HSE predicts that La2TiNbGe2 (space group P-4m2) (-1% biaxial strain in the (001) plane) has a mean density of states in a window of roughly ±0.2 eV centred on EF of 0.569 states/eV per atom, a strain energy Es of 2.544 meV/atom and a mean biaxial stress (tension positive) of -1.687 GPa.
GGA-PBEsol predicts that CrB-type CaSi (space group Cmcm) (-3% uniaxial strain along [100]) has a mean density of states in a window of roughly ±0.2 eV centred on EF of 0.483 states/eV per atom, a Fermi velocity averaged over the Fermi surface of 3.975 10⁵ m/s, a Drude plasma energy ħω_p averaged over directions of 3.216 eV, a (ρλ)_avg over directions of 22.91 10⁻¹⁶ Ω m², a strain energy Es of 5.291 meV/atom and a σ (uniaxial, tension positive) of -2.498 GPa.
GGA-PBEsol predicts that CoCuAl2 (space group #225) has a mean density of states in a window of roughly ±0.2 eV centred on EF of 0.521 states/eV per atom, a Fermi velocity averaged over the Fermi surface of 5.483 10⁵ m/s, a Hill-averaged shear modulus GH of 70.09 GPa, an E_VRH of 183.7 GPa, a second-order elastic constant C11 of 202.5 GPa and a second-order elastic constant C12 of 140.9 GPa.
HSE gives Y3SiC (space group Pm-3m) (on the lattice of Sc3SiC) a mean density of states in a window of roughly ±0.2 eV centred on EF of 0.252 states/eV per atom.
HSE predicts that Ca2Co2BSi (space group #71) has a mean density of states in a window of roughly ±0.2 eV centred on EF of 0.346 states/eV per atom.
HSE gives Nb3TiCN2 (space group #44) a mean density of states in a window of roughly ±0.2 eV centred on EF of 0.333 states/eV per atom.
vdW-DF2 gives HfAg3S4 (space group #215) a mean density of states in a window of roughly ±0.2 eV centred on EF of 0.841 states/eV per atom, a Hill-averaged shear modulus GH of 6.38 GPa, an E_VRH of 17.25 GPa, a second-order elastic constant C11 of 39.40 GPa, a second-order elastic constant C12 of 9.56 GPa and a second-order elastic constant C44 of 3.31 GPa.
HSE gives In2GaAs2Sb (space group #164) a mean density of states in a window of roughly ±0.2 eV centred on EF of 0.435 states/eV per atom.
N12 gives Ti2MoPd (space group #123) a mean density of states in a window of roughly ±0.2 eV centred on EF of 0.691 states/eV per atom, a Fermi velocity averaged over the Fermi surface of 3.120 10⁵ m/s, a Drude plasma energy ħω_p averaged over directions of 4.116 eV, a free-carrier plasma energy in the ab plane of 4.275 eV, an intraband plasma energy for polarisation parallel to the c axis of 3.776 eV and a (ρλ)_avg over directions of 12.51 10⁻¹⁶ Ω m².
vdW-DF3-opt2 predicts that Nb3W (space group #223) has a mean density of states in a window of roughly ±0.2 eV centred on EF of 1.222 states/eV per atom.
r²SCAN predicts that HfNb2Mo (space group Immm) has a mean density of states in a window of roughly ±0.2 eV centred on EF of 1.053 states/eV per atom, a Fermi velocity averaged over the Fermi surface of 4.332 10⁵ m/s, a Drude plasma energy ħω_p averaged over directions of 6.017 eV and a (ρλ)_avg over directions of 7.173 10⁻¹⁶ Ω m².
HSE predicts that PtPbSbO6 (space group P312) has a mean density of states in a window of roughly ±0.2 eV centred on EF of 0.291 states/eV per atom, a Hill-averaged shear modulus GH of 60.21 GPa, an E_VRH of 155.2 GPa, a second-order elastic constant C11 of 264.9 GPa, a second-order elastic constant C12 of 122.8 GPa and a second-order elastic constant C13 of 77.79 GPa.
r²SCAN+rVV10 predicts that Ca2Rh3Ni (space group #166) (uniaxially strained by +1% along [1-100]) has a mean density of states in a window of roughly ±0.2 eV centred on EF of 0.807 states/eV per atom, a strain energy Es of 0.757 meV/atom and a σ (uniaxial, tension positive) of 1.508 GPa.
HSE gives BaAuIn2Si (space group #107) a mean density of states in a window of roughly ±0.2 eV centred on EF of 0.257 states/eV per atom.
LDA+SOC gives Mo2SSeTe2 (space group #6) (fixed Ti2SSeTe2 cell) a mean density of states in a window of roughly ±0.2 eV centred on EF of 0.481 states/eV per atom.
v2-sregTM predicts that Sn2Si2CGe3 (space group Amm2) (-4.5% uniaxial strain along [001], other dimensions held) (remark: doubtful: the k-mesh, or the interpolation on it, may be too coarse) has a mean density of states in a window of roughly ±0.2 eV centred on EF of 0.141 states/eV per atom.